First-principles data

Ge₂Si (space group Imma) by r2SCAN => total magnetic moment per atom 0.00 μ_B/atom
Pd₂NiCo (space group I4/mmm) by r2SCAN => mass density 10.54 g/cm^3, E_compound − E_competing phases 81 meV per atom, cohesion energy 4.34 eV/atom, electronic DOS g(EF) 1.17 per eV per atom
Al₆Fe₅Si₂ (space group I-43m) by r2SCAN => bulk modulus B0 137 GPa
AlFe₂Li₅O₈ (space group C2), double counting: following, bands: pbesol, kelvin: 600 by PBEsol+DMFT at 600 K, paramagnetic => PM-phase electronic gap within DMFT 0.7 eV, largest long-lived local moment along one axis in paramagnetic DMFT 3.82 μB, largest equal-time local moment along one axis in DMFT 3.95 μB
Mg₂SrSe₄ (space group Immm) by HSE06 => calculated direct band gap 2.19 eV
CrTi2O6 (space group I41md) by r2SCAN+U (remark: the magnetic order is undecided) => highest magnetic moment on any atom 1.95 μB, Js 0.25 T, abs((N_↑ − N_↓)/(N_↑ + N_↓)) at EF 100 %
MnHfAs (101) surface (space group Pnma) by r2SCAN => electron work function 3.82 eV
Li4SnTeSe3 (space group Aea2) by HSEsol => mean atomic volume 24.5 Å3/atom